compound, system, method, remark, "infrared intensity I⊥ (per cell, field perpendicular to the surface plane) [km/mol]"
amorphous SiO₂ surface model (OH coverage = 4.1 nm⁻²), "band of the antisymmetric C-H stretch of CH2 bonded to C and N (one mode per cell) at the reacting site after the step O-H* + (O)2Hf(NEtMe)2* → (O)3Hf(NEtMe)* + HNEtMe (earlier: Hf(NEtMe)4 binds at O-H and loses NEtMe as HNEtMe, then the grafted group loses NEtMe as HNEtMe to another O-H), slab model with a cell area of 1.5 nm²", rev-vdW-DF2, "not checked against measurements; one small patch, and a learned potential made the glass; the product may have lower forms", 14